Relaxed structures from a DFT study of Zr at the Σ13 (431)[-111] symmetric tilt grain boundary in fcc Cu

They can include metastable forms and reference structures, such as a clean host or a free molecule. Learned potentials proposed many of the starting structures, and made any amorphous part.

A slab (Cu203Zr), relaxed in r2SCAN with the first 30 atoms held:
204
Lattice="8.2576 5.2632 0 -2.0644 10.5264 0 0 0 36.46" pbc="T T F"
Cu -0.029 3.389 15.951
Cu 2.035 8.652 15.951
Cu 4.101 13.914 15.951
Cu 2.105 2.071 16.213
Cu 4.17 7.334 16.213
Cu 6.234 12.597 16.213
Cu 0.033 5.803 16.358
Cu 6.226 5.803 16.358
Cu 2.098 11.066 16.358
Cu -0.005 1.479 17.526
Cu 4.051 5.285 17.508
Cu 2.059 6.742 17.526
Cu -0.078 10.548 17.508
Cu 6.115 10.548 17.508
Cu 4.125 12.004 17.526
Cu 4.105 2.859 17.551
Cu 1.799 4.215 17.596
Cu -0.025 8.122 17.551
Cu 6.169 8.122 17.551
Cu 3.864 9.479 17.596
Cu 5.928 14.742 17.596
Cu 0.005 5.762 18.693
Cu 6.199 5.762 18.693
Cu 2.071 11.025 18.693
Cu 2.086 2.026 18.859
Cu 4.151 7.29 18.859
Cu 6.215 12.553 18.859
Cu -0.052 3.346 19.14
Cu 2.012 8.609 19.14
Cu 4.077 13.871 19.14
Cu 4.17 4.811 6.499
Cu 0.04 10.074 6.497
Cu 6.233 10.074 6.498
Cu 0.015 3.401 6.796
Cu 2.079 8.665 6.796
Cu 4.144 13.927 6.795
Cu 2.069 1.974 7.094
Cu 4.134 7.239 7.095
Cu 6.198 12.501 7.095
Cu 0.015 5.821 7.392
Cu 6.209 5.822 7.392
Cu 2.08 11.084 7.392
Cu 2.07 4.393 7.723
Cu 4.135 9.657 7.723
Cu 6.199 14.92 7.722
Cu 4.126 2.948 8.059
Cu -0.003 8.212 8.059
Cu 6.191 8.212 8.06
Cu 0 1.538 8.404
Cu 2.064 6.801 8.403
Cu 4.128 12.064 8.403
Cu 4.126 5.417 8.816
Cu -0.003 10.679 8.815
Cu 6.19 10.68 8.816
Cu 0.013 3.989 9.157
Cu 6.206 3.989 9.157
Cu 2.077 9.251 9.158
Cu 2.073 2.583 9.514
Cu 4.138 7.847 9.514
Cu 6.202 13.11 9.513
Cu 0.024 6.426 9.842
Cu 6.217 6.426 9.843
Cu 2.088 11.688 9.843
Cu 2.082 5.009 10.207
Cu 4.146 10.273 10.207
Cu 6.21 15.536 10.206
Cu 4.14 3.582 10.529
Cu 0.011 8.846 10.529
Cu 6.205 8.846 10.53
Cu 0.019 2.17 10.907
Cu 2.084 7.433 10.907
Cu 4.148 12.696 10.906
Cu 4.155 6.024 11.25
Cu 0.026 11.287 11.25
Cu 6.219 11.288 11.25
Cu 0.022 4.595 11.588
Cu 6.215 4.595 11.588
Cu 2.086 9.857 11.589
Cu 2.074 3.185 11.972
Cu 4.138 8.448 11.973
Cu 6.203 13.712 11.972
Cu 0.031 7.029 12.297
Cu 6.225 7.028 12.297
Cu 2.095 12.292 12.297
Cu 0.039 0.354 12.669
Cu 2.104 5.617 12.669
Cu 4.168 10.88 12.669
Cu 4.141 4.178 12.952
Cu 0.012 9.441 12.952
Cu 6.205 9.442 12.953
Cu 0.018 2.779 13.397
Cu 2.083 8.041 13.398
Cu 4.147 13.305 13.396
Cu 2.107 1.383 13.714
Cu 4.172 6.647 13.714
Cu 6.236 11.91 13.714
Cu 0.046 5.196 14.008
Cu 6.239 5.195 14.009
Cu 2.11 10.459 14.009
Cu 2.052 3.799 14.467
Cu 4.116 9.064 14.468
Cu 6.18 14.326 14.466
Cu 0.03 7.641 14.771
Cu 6.223 7.641 14.771
Cu 2.095 12.904 14.771
Cu 0.075 0.946 15.132
Cu 2.14 6.208 15.133
Cu 4.204 11.474 15.131
Cu 4.162 4.747 15.293
Cu 0.032 10.011 15.293
Cu 6.226 10.012 15.293
Cu 4.115 4.694 19.723
Cu -0.016 9.96 19.725
Cu 6.182 9.961 19.727
Cu 0.04 0.898 19.916
Cu 2.102 6.154 19.915
Cu 4.169 11.418 19.915
Cu 0.003 7.593 20.291
Cu 6.196 7.595 20.291
Cu 2.067 12.856 20.281
Cu 2.019 3.747 20.601
Cu 4.087 9.015 20.6
Cu 6.151 14.282 20.601
Cu 6.198 5.147 21.043
Cu 2.066 10.406 21.042
Cu 0.003 5.147 21.051
Cu 2.07 1.327 21.344
Cu 4.136 6.587 21.336
Cu 6.204 11.857 21.338
Cu -0.011 2.727 21.675
Cu 2.055 7.984 21.666
Cu 4.12 13.251 21.663
Cu 4.104 4.126 22.083
Cu -0.016 9.392 22.09
Cu 6.172 9.396 22.095
Cu 0.005 0.303 22.387
Cu 2.067 5.552 22.383
Cu 4.134 10.827 22.385
Cu 2.059 12.242 22.734
Cu -0.003 6.977 22.766
Cu 6.192 6.979 22.758
Cu 2.045 3.127 23.107
Cu 4.108 8.392 23.09
Cu 6.181 13.663 23.087
Cu -0.011 4.542 23.476
Cu 6.178 4.546 23.456
Cu 2.059 9.803 23.459
Cu 4.12 5.962 23.796
Cu -0.011 11.228 23.812
Cu 6.185 11.236 23.805
Cu 2.053 7.359 24.136
Cu 4.124 12.661 24.126
Cu -0.008 2.119 24.157
Cu 4.111 3.538 24.507
Cu 0 8.805 24.519
Cu 6.172 8.797 24.518
Cu 6.164 15.48 24.846
Cu 2.047 4.947 24.863
Cu 4.106 10.228 24.85
Cu -0.006 6.376 25.225
Cu 6.179 6.366 25.208
Cu 2.051 11.646 25.178
Cu 4.109 7.773 25.542
Cu 6.216 13.076 25.545
Cu 2.044 2.506 25.596
Cu -0.025 3.932 25.927
Cu 6.169 3.954 25.914
Cu 2.047 9.158 25.908
Cu 6.19 10.631 26.249
Cu 4.085 5.399 26.255
Cu -0.046 10.612 26.279
Cu -0.021 1.497 26.627
Cu 2.032 6.78 26.64
Cu 4.187 12.082 26.559
Cu 4.077 3.017 26.944
Cu 6.192 8.166 26.946
Cu -0.033 8.217 26.997
Cu 4.191 9.543 27.249
Cu 2 4.347 27.314
Cu 6.137 14.864 27.327
Cu -0.066 5.771 27.666
Cu 6.109 5.77 27.654
Zr 2.134 11.055 27.851
Cu 1.957 1.922 28.138
Cu 4.04 7.165 28.095
Cu 6.119 12.421 28.058
Cu -0.106 3.312 28.415
Cu 4.004 13.813 28.392
Cu 1.94 8.491 28.526
Cu 6.118 10.037 28.748
Cu 4.023 4.769 28.75
Cu -0.125 9.989 28.876
Cu -0.097 0.901 29.093
Cu 1.974 6.126 29.105
Cu -0.139 7.555 29.421
Cu 6.096 7.615 29.373
Cu 4.208 11.593 29.439
Cu 4.016 9.144 29.625
Cu 2.016 12.974 29.641
Cu 1.963 3.759 29.715
Cu 6.029 14.234 29.705
Cu -0.074 5.147 29.997
Cu 6.102 5.166 29.969
Cu 1.995 10.459 30.274

A slab (Cu203Zr), relaxed in r2SCAN with the first 30 atoms held:
204
Lattice="8.2576 5.2632 0 -2.0644 10.5264 0 0 0 36.46" pbc="T T F"
Cu -0.029 3.389 15.951
Cu 2.035 8.652 15.951
Cu 4.101 13.914 15.951
Cu 2.105 2.071 16.213
Cu 4.17 7.334 16.213
Cu 6.234 12.597 16.213
Cu 0.033 5.803 16.358
Cu 6.226 5.803 16.358
Cu 2.098 11.066 16.358
Cu -0.005 1.479 17.526
Cu 4.051 5.285 17.508
Cu 2.059 6.742 17.526
Cu -0.078 10.548 17.508
Cu 6.115 10.548 17.508
Cu 4.125 12.004 17.526
Cu 4.105 2.859 17.551
Cu 1.799 4.215 17.596
Cu -0.025 8.122 17.551
Cu 6.169 8.122 17.551
Cu 3.864 9.479 17.596
Cu 5.928 14.742 17.596
Cu 0.005 5.762 18.693
Cu 6.199 5.762 18.693
Cu 2.071 11.025 18.693
Cu 2.086 2.026 18.859
Cu 4.151 7.29 18.859
Cu 6.215 12.553 18.859
Cu -0.052 3.346 19.14
Cu 2.012 8.609 19.14
Cu 4.077 13.871 19.14
Cu 4.169 4.81 6.499
Cu 0.04 10.074 6.499
Cu 6.234 10.073 6.499
Cu 0.014 3.4 6.796
Cu 2.078 8.663 6.796
Cu 4.143 13.927 6.797
Cu 2.069 1.974 7.095
Cu 4.133 7.237 7.096
Cu 6.197 12.5 7.096
Cu 0.015 5.821 7.393
Cu 6.208 5.821 7.393
Cu 2.079 11.084 7.393
Cu 2.07 4.393 7.723
Cu 4.134 9.655 7.723
Cu 6.198 14.919 7.723
Cu 4.125 2.948 8.06
Cu -0.004 8.211 8.06
Cu 6.19 8.211 8.06
Cu -0.001 1.537 8.404
Cu 2.063 6.8 8.404
Cu 4.128 12.063 8.404
Cu 4.125 5.415 8.816
Cu -0.004 10.679 8.816
Cu 6.189 10.679 8.816
Cu 0.012 3.988 9.157
Cu 6.205 3.987 9.158
Cu 2.076 9.251 9.157
Cu 2.072 2.582 9.514
Cu 4.137 7.845 9.514
Cu 6.201 13.108 9.514
Cu 0.023 6.425 9.843
Cu 6.216 6.425 9.843
Cu 2.087 11.688 9.843
Cu 2.081 5.008 10.207
Cu 4.145 10.271 10.208
Cu 6.21 15.535 10.207
Cu 4.14 3.582 10.53
Cu 0.011 8.845 10.53
Cu 6.204 8.845 10.53
Cu 0.019 2.169 10.907
Cu 2.083 7.433 10.907
Cu 4.147 12.696 10.908
Cu 4.154 6.023 11.251
Cu 0.025 11.286 11.25
Cu 6.218 11.286 11.251
Cu 0.021 4.594 11.588
Cu 6.214 4.594 11.588
Cu 2.085 9.857 11.588
Cu 2.073 3.184 11.972
Cu 4.138 8.447 11.972
Cu 6.202 13.71 11.971
Cu 0.03 7.028 12.297
Cu 6.224 7.027 12.297
Cu 2.095 12.29 12.297
Cu 0.039 0.353 12.669
Cu 2.103 5.616 12.669
Cu 4.167 10.879 12.668
Cu 4.14 4.177 12.953
Cu 0.011 9.441 12.952
Cu 6.205 9.441 12.953
Cu 0.018 2.778 13.396
Cu 2.082 8.041 13.397
Cu 4.147 13.304 13.397
Cu 2.107 1.383 13.715
Cu 4.171 6.645 13.716
Cu 6.236 11.909 13.715
Cu 0.045 5.195 14.009
Cu 6.239 5.194 14.009
Cu 2.11 10.457 14.009
Cu 2.051 3.8 14.467
Cu 4.116 9.062 14.466
Cu 6.18 14.326 14.466
Cu 0.03 7.64 14.771
Cu 6.223 7.64 14.77
Cu 2.094 12.903 14.77
Cu 0.074 0.946 15.132
Cu 2.139 6.209 15.132
Cu 4.203 11.472 15.131
Cu 4.161 4.745 15.294
Cu 0.032 10.01 15.293
Cu 6.225 10.009 15.293
Cu 4.115 4.696 19.723
Cu -0.014 9.958 19.724
Cu 6.18 9.957 19.723
Cu 0.04 0.893 19.913
Cu 2.104 6.159 19.917
Cu 4.169 11.417 19.913
Cu 0.002 7.592 20.293
Cu 6.193 7.591 20.288
Cu 2.066 12.854 20.291
Cu 2.021 3.755 20.599
Cu 4.085 9.015 20.603
Cu 6.151 14.279 20.601
Cu 0.004 5.147 21.046
Cu 6.197 5.143 21.044
Cu 2.067 10.408 21.049
Cu 2.072 1.328 21.339
Cu 4.134 6.589 21.34
Cu 6.201 11.85 21.339
Cu -0.011 2.724 21.664
Cu 2.055 7.988 21.671
Cu 4.118 13.246 21.665
Cu 4.106 4.126 22.085
Cu -0.017 9.394 22.09
Cu 6.174 9.39 22.084
Cu 0.005 0.301 22.381
Cu 2.065 5.566 22.391
Cu 4.131 10.826 22.386
Cu -0.002 6.979 22.76
Cu 6.19 6.972 22.753
Cu 2.062 12.239 22.76
Cu 2.044 3.132 23.089
Cu 4.111 8.393 23.091
Cu 6.175 13.654 23.084
Cu -0.012 4.542 23.466
Cu 6.181 4.533 23.459
Cu 2.059 9.805 23.477
Cu 4.118 5.963 23.799
Cu -0.002 11.233 23.802
Cu 6.186 11.224 23.8
Cu -0.01 2.121 24.138
Cu 4.115 12.638 24.148
Cu 2.054 7.387 24.152
Cu 4.111 3.528 24.512
Cu -0.01 8.801 24.517
Cu 6.175 8.79 24.508
Cu 6.182 15.482 24.832
Cu 2.05 4.952 24.852
Cu 4.123 10.22 24.854
Cu -0.014 6.367 25.209
Cu 6.179 6.36 25.196
Cu 2.057 11.632 25.221
Cu 6.173 13.047 25.535
Cu 2.045 2.519 25.557
Cu 4.109 7.786 25.557
Cu -0.023 3.931 25.915
Cu 6.171 3.932 25.904
Cu 2.066 9.215 25.935
Cu 4.109 5.352 26.256
Cu -0.013 10.632 26.256
Cu 6.166 10.616 26.257
Cu -0.018 1.509 26.598
Cu 2.054 6.778 26.608
Cu 4.108 12.032 26.66
Cu 0.007 8.21 26.935
Cu 6.166 8.187 26.931
Cu 4.087 2.929 26.958
Cu 2.036 4.338 27.298
Cu 4.108 9.617 27.346
Cu 6.17 14.876 27.262
Cu -0.025 5.759 27.634
Cu 6.147 5.789 27.632
Cu 2.046 11.034 27.697
Cu 4.088 7.152 28.034
Cu 6.216 12.431 27.971
Cu 2.01 1.877 28.06
Cu 4.05 13.893 28.346
Cu -0.029 3.275 28.389
Cu 2.017 8.565 28.411
Cu 6.198 9.931 28.721
Cu -0.064 10.004 28.719
Cu 4.074 4.768 28.754
Cu -0.041 0.887 29.058
Cu 2.032 6.187 29.073
Cu -0.049 7.591 29.368
Cu 6.153 7.559 29.372
Cu 1.95 12.889 29.39
Zr 4.268 11.545 29.491
Cu 6.118 14.218 29.633
Cu 1.991 3.788 29.666
Cu 4.065 8.905 29.749
Cu 6.187 5.136 29.967
Cu -0.041 5.176 29.959
Cu 1.986 10.36 30.044

A slab (Cu203Zr), relaxed in r2SCAN with the first 30 atoms held:
204
Lattice="8.2576 5.2632 0 -2.0644 10.5264 0 0 0 36.46" pbc="T T F"
Cu -0.029 3.389 15.951
Cu 2.035 8.652 15.951
Cu 4.101 13.914 15.951
Cu 2.105 2.071 16.213
Cu 4.17 7.334 16.213
Cu 6.234 12.597 16.213
Cu 0.033 5.803 16.358
Cu 6.226 5.803 16.358
Cu 2.098 11.066 16.358
Cu -0.005 1.479 17.526
Cu 4.051 5.285 17.508
Cu 2.059 6.742 17.526
Cu -0.078 10.548 17.508
Cu 6.115 10.548 17.508
Cu 4.125 12.004 17.526
Cu 4.105 2.859 17.551
Cu 1.799 4.215 17.596
Cu -0.025 8.122 17.551
Cu 6.169 8.122 17.551
Cu 3.864 9.479 17.596
Cu 5.928 14.742 17.596
Cu 0.005 5.762 18.693
Cu 6.199 5.762 18.693
Cu 2.071 11.025 18.693
Cu 2.086 2.026 18.859
Cu 4.151 7.29 18.859
Cu 6.215 12.553 18.859
Cu -0.052 3.346 19.14
Cu 2.012 8.609 19.14
Cu 4.077 13.871 19.14
Cu 4.17 4.81 6.5
Cu 0.041 10.072 6.499
Cu 6.234 10.073 6.499
Cu 0.015 3.4 6.796
Cu 2.08 8.663 6.796
Cu 4.144 13.926 6.797
Cu 2.07 1.973 7.096
Cu 4.134 7.237 7.096
Cu 6.199 12.499 7.096
Cu 0.016 5.82 7.393
Cu 6.209 5.82 7.393
Cu 2.08 11.083 7.393
Cu 2.071 4.391 7.723
Cu 4.135 9.655 7.724
Cu 6.2 14.918 7.724
Cu 4.126 2.947 8.06
Cu -0.003 8.21 8.06
Cu 6.191 8.21 8.06
Cu 0 1.536 8.404
Cu 2.064 6.799 8.404
Cu 4.129 12.063 8.404
Cu 4.126 5.415 8.816
Cu -0.003 10.678 8.816
Cu 6.19 10.678 8.816
Cu 0.013 3.987 9.157
Cu 6.206 3.987 9.158
Cu 2.077 9.25 9.157
Cu 2.074 2.581 9.514
Cu 4.138 7.845 9.514
Cu 6.202 13.108 9.514
Cu 0.024 6.424 9.843
Cu 6.217 6.424 9.844
Cu 2.088 11.687 9.843
Cu 2.082 5.008 10.207
Cu 4.146 10.271 10.208
Cu 6.21 15.534 10.208
Cu 4.141 3.581 10.53
Cu 0.012 8.844 10.53
Cu 6.205 8.844 10.53
Cu 0.019 2.169 10.908
Cu 2.084 7.432 10.908
Cu 4.148 12.695 10.908
Cu 4.155 6.022 11.251
Cu 0.026 11.285 11.25
Cu 6.219 11.286 11.25
Cu 0.022 4.593 11.588
Cu 6.215 4.593 11.589
Cu 2.086 9.856 11.588
Cu 2.074 3.183 11.971
Cu 4.139 8.447 11.972
Cu 6.203 13.71 11.972
Cu 0.031 7.027 12.297
Cu 6.224 7.027 12.298
Cu 2.096 12.29 12.296
Cu 0.039 0.352 12.669
Cu 2.104 5.616 12.669
Cu 4.168 10.879 12.669
Cu 4.141 4.177 12.953
Cu 0.012 9.44 12.953
Cu 6.205 9.44 12.953
Cu 0.019 2.777 13.397
Cu 2.083 8.041 13.397
Cu 4.147 13.304 13.397
Cu 2.107 1.382 13.716
Cu 4.172 6.646 13.716
Cu 6.236 11.909 13.715
Cu 0.047 5.194 14.009
Cu 6.239 5.194 14.01
Cu 2.11 10.458 14.009
Cu 2.052 3.799 14.465
Cu 4.116 9.062 14.466
Cu 6.181 14.325 14.466
Cu 0.03 7.64 14.771
Cu 6.224 7.641 14.772
Cu 2.095 12.903 14.77
Cu 0.075 0.945 15.132
Cu 2.14 6.209 15.131
Cu 4.203 11.472 15.132
Cu 4.161 4.746 15.294
Cu 0.032 10.009 15.294
Cu 6.226 10.011 15.293
Cu 4.115 4.692 19.721
Cu -0.013 9.959 19.725
Cu 6.179 9.96 19.724
Cu 0.04 0.892 19.916
Cu 2.106 6.156 19.911
Cu 4.17 11.423 19.915
Cu 0.002 7.592 20.291
Cu 6.195 7.593 20.29
Cu 2.068 12.854 20.293
Cu 2.021 3.75 20.6
Cu 4.085 9.018 20.596
Cu 6.151 14.278 20.604
Cu 0.002 5.145 21.044
Cu 6.198 5.145 21.047
Cu 2.07 10.411 21.045
Cu 2.071 1.325 21.343
Cu 4.137 6.588 21.336
Cu 6.202 11.855 21.34
Cu -0.011 2.722 21.668
Cu 2.052 7.988 21.663
Cu 4.121 13.25 21.675
Cu 4.111 4.128 22.084
Cu -0.018 9.393 22.09
Cu 6.174 9.395 22.087
Cu 0.004 0.298 22.391
Cu 2.065 5.561 22.374
Cu 4.134 10.829 22.383
Cu -0.004 6.976 22.758
Cu 6.192 6.976 22.757
Cu 2.063 12.241 22.76
Cu 2.047 3.13 23.09
Cu 4.112 8.395 23.079
Cu 6.178 13.658 23.099
Cu -0.011 4.54 23.466
Cu 6.185 4.537 23.47
Cu 2.055 9.809 23.462
Cu 4.12 5.963 23.791
Cu -0.004 11.229 23.81
Cu 6.187 11.233 23.803
Cu -0.006 2.118 24.147
Cu 2.054 7.382 24.127
Cu 4.123 12.643 24.155
Cu 4.116 3.529 24.518
Cu -0.015 8.797 24.52
Cu 6.18 8.796 24.51
Cu 2.055 4.954 24.831
Cu 4.12 10.217 24.84
Cu 6.184 15.476 24.859
Cu -0.01 6.369 25.206
Cu 6.177 6.362 25.197
Cu 2.062 11.64 25.211
Cu 4.11 7.777 25.533
Cu 2.052 2.524 25.557
Cu 6.176 13.041 25.575
Cu -0.016 3.936 25.919
Cu 2.045 9.206 25.895
Cu 4.114 14.452 25.923
Cu 4.117 5.352 26.251
Cu -0.01 10.637 26.268
Cu 6.178 10.621 26.259
Cu -0.026 1.516 26.599
Cu 2.053 6.775 26.581
Cu 4.114 12.033 26.627
Cu 6.164 8.18 26.941
Cu 4.108 2.924 27.008
Cu -0.024 8.21 26.956
Cu 2.046 4.361 27.269
Cu 4.107 9.602 27.267
Cu 6.2 14.879 27.299
Cu 6.167 5.748 27.635
Cu -0.029 5.781 27.644
Cu 2.021 11.035 27.67
Cu 4.098 7.165 28.013
Cu 2.01 1.929 28.051
Cu 6.176 12.409 28.082
Cu 2.045 8.564 28.323
Cu -0.061 3.308 28.396
Cu 4.116 13.801 28.403
Cu 4.077 4.803 28.744
Cu 6.178 9.973 28.714
Cu 0.001 10.071 28.798
Cu -0.019 0.919 29.07
Cu 2.043 6.234 29.072
Cu 4.15 11.366 29.078
Cu 6.163 7.543 29.357
Cu 0.002 7.655 29.369
Cu 1.923 3.875 29.645
Cu 4.154 8.957 29.642
Zr 2.011 12.853 29.735
Cu 6.188 14.293 29.665
Cu 6.178 5.104 29.957
Cu -0.065 5.254 29.969
Cu 2.124 10.213 30.037

A slab (Cu203Zr), relaxed in r2SCAN with the first 30 atoms held:
204
Lattice="8.2576 5.2632 0 -2.0644 10.5264 0 0 0 36.46" pbc="T T F"
Cu -0.029 3.389 15.951
Cu 2.035 8.652 15.951
Cu 4.101 13.914 15.951
Cu 2.105 2.071 16.213
Cu 4.17 7.334 16.213
Cu 6.234 12.597 16.213
Cu 0.033 5.803 16.358
Cu 6.226 5.803 16.358
Cu 2.098 11.066 16.358
Cu -0.005 1.479 17.526
Cu 4.051 5.285 17.508
Cu 2.059 6.742 17.526
Cu -0.078 10.548 17.508
Cu 6.115 10.548 17.508
Cu 4.125 12.004 17.526
Cu 4.105 2.859 17.551
Cu 1.799 4.215 17.596
Cu -0.025 8.122 17.551
Cu 6.169 8.122 17.551
Cu 3.864 9.479 17.596
Cu 5.928 14.742 17.596
Cu 0.005 5.762 18.693
Cu 6.199 5.762 18.693
Cu 2.071 11.025 18.693
Cu 2.086 2.026 18.859
Cu 4.151 7.29 18.859
Cu 6.215 12.553 18.859
Cu -0.052 3.346 19.14
Cu 2.012 8.609 19.14
Cu 4.077 13.871 19.14
Cu 4.169 4.81 6.5
Cu 0.04 10.074 6.5
Cu 6.234 10.074 6.501
Cu 0.015 3.4 6.796
Cu 2.079 8.664 6.797
Cu 4.143 13.927 6.797
Cu 2.069 1.974 7.096
Cu 4.134 7.237 7.096
Cu 6.198 12.501 7.096
Cu 0.015 5.82 7.394
Cu 6.209 5.821 7.393
Cu 2.08 11.084 7.394
Cu 2.07 4.393 7.724
Cu 4.135 9.656 7.725
Cu 6.199 14.919 7.724
Cu 4.125 2.948 8.061
Cu -0.003 8.211 8.061
Cu 6.19 8.211 8.061
Cu -0.001 1.537 8.404
Cu 2.063 6.8 8.405
Cu 4.128 12.064 8.405
Cu 4.125 5.415 8.816
Cu -0.004 10.679 8.817
Cu 6.189 10.679 8.817
Cu 0.012 3.987 9.158
Cu 6.205 3.988 9.158
Cu 2.077 9.251 9.158
Cu 2.073 2.582 9.515
Cu 4.137 7.845 9.514
Cu 6.202 13.109 9.515
Cu 0.023 6.425 9.844
Cu 6.217 6.425 9.843
Cu 2.088 11.688 9.844
Cu 2.081 5.008 10.208
Cu 4.145 10.272 10.209
Cu 6.21 15.535 10.208
Cu 4.14 3.582 10.53
Cu 0.011 8.845 10.531
Cu 6.205 8.845 10.53
Cu 0.019 2.169 10.908
Cu 2.083 7.433 10.908
Cu 4.148 12.696 10.908
Cu 4.154 6.023 11.25
Cu 0.026 11.287 11.251
Cu 6.219 11.286 11.251
Cu 0.022 4.594 11.588
Cu 6.215 4.594 11.588
Cu 2.086 9.857 11.588
Cu 2.074 3.184 11.973
Cu 4.139 8.447 11.971
Cu 6.202 13.711 11.972
Cu 0.03 7.027 12.297
Cu 6.224 7.027 12.297
Cu 2.095 12.291 12.298
Cu 0.039 0.353 12.67
Cu 2.104 5.616 12.669
Cu 4.168 10.88 12.67
Cu 4.14 4.178 12.953
Cu 0.011 9.441 12.953
Cu 6.205 9.44 12.953
Cu 0.018 2.778 13.397
Cu 2.083 8.041 13.397
Cu 4.147 13.304 13.397
Cu 2.107 1.383 13.716
Cu 4.172 6.646 13.715
Cu 6.236 11.909 13.715
Cu 0.046 5.194 14.009
Cu 6.239 5.195 14.009
Cu 2.11 10.458 14.009
Cu 2.052 3.8 14.468
Cu 4.116 9.062 14.466
Cu 6.18 14.325 14.467
Cu 0.03 7.64 14.77
Cu 6.224 7.64 14.771
Cu 2.094 12.904 14.771
Cu 0.074 0.946 15.131
Cu 2.139 6.209 15.132
Cu 4.203 11.472 15.133
Cu 4.162 4.747 15.293
Cu 0.031 10.009 15.294
Cu 6.225 10.01 15.293
Cu 4.115 4.694 19.721
Cu -0.012 9.961 19.724
Cu 6.179 9.96 19.724
Cu 0.039 0.896 19.916
Cu 2.105 6.156 19.913
Cu 4.17 11.419 19.915
Cu 0.001 7.593 20.292
Cu 6.197 7.594 20.292
Cu 2.066 12.854 20.288
Cu 2.021 3.753 20.596
Cu 4.087 9.015 20.6
Cu 6.153 14.283 20.598
Cu 0.001 5.14 21.045
Cu 6.198 5.148 21.043
Cu 2.071 10.405 21.041
Cu 2.071 1.327 21.339
Cu 4.138 6.588 21.338
Cu 6.2 11.855 21.339
Cu -0.009 2.724 21.674
Cu 2.056 7.982 21.667
Cu 4.122 13.252 21.661
Cu 4.11 4.128 22.081
Cu -0.015 9.395 22.086
Cu 6.175 9.394 22.091
Cu 0.008 0.305 22.388
Cu 2.064 5.559 22.383
Cu 4.132 10.826 22.387
Cu 2.064 12.237 22.75
Cu -0.002 6.969 22.754
Cu 6.196 6.978 22.759
Cu 2.045 3.128 23.084
Cu 4.115 8.395 23.088
Cu 6.179 13.661 23.087
Cu -0.01 4.536 23.478
Cu 6.189 4.547 23.457
Cu 2.054 9.8 23.464
Cu 4.12 5.969 23.794
Cu -0.001 11.235 23.805
Cu 6.188 11.23 23.8
Cu 2.057 7.376 24.142
Cu 4.119 12.65 24.132
Cu -0.003 2.123 24.163
Cu 4.112 3.538 24.494
Cu -0.014 8.783 24.504
Cu 6.186 8.795 24.522
Cu 2.049 4.948 24.844
Cu 4.118 10.216 24.846
Cu 6.2 15.495 24.846
Cu -0.011 6.355 25.211
Cu 6.177 6.375 25.203
Cu 2.051 11.64 25.194
Cu 6.179 13.049 25.546
Cu 2.051 2.523 25.587
Cu 4.116 7.784 25.554
Cu 6.196 3.964 25.881
Cu 2.051 9.188 25.902
Cu -0.016 3.925 25.959
Cu 4.092 5.37 26.243
Cu -0.001 10.604 26.271
Cu 6.176 10.619 26.257
Cu -0.017 1.511 26.643
Cu 2.037 6.803 26.6
Cu 4.133 12.056 26.581
Cu 4.151 2.952 26.921
Cu -0.035 8.172 26.949
Cu 6.174 8.187 26.97
Cu 2.013 4.399 27.313
Cu 4.141 9.597 27.284
Cu 6.164 14.874 27.287
Cu 6.102 5.775 27.647
Cu 2.128 10.988 27.581
Cu -0.068 5.758 27.664
Cu 6.14 12.416 28.043
Cu 4.047 7.192 28.056
Cu 4.092 13.854 28.328
Zr 2.15 1.913 28.38
Cu 1.975 8.614 28.423
Cu -0.105 3.316 28.492
Cu 4.037 4.78 28.694
Cu -0.127 9.867 28.783
Cu 6.112 10.033 28.771
Cu 8.076 6.101 29.12
Cu 1.986 6.254 29.055
Cu 4.077 11.492 29.068
Cu -0.105 7.527 29.406
Cu 6.081 7.58 29.396
Cu 4.031 9.078 29.655
Cu 2.257 13.118 29.739
Cu 6.064 14.229 29.692
Cu 2.118 3.991 29.947
Cu 1.927 10.643 29.913
Cu 6.04 5.087 30.003
Cu -0.027 5.165 30.011
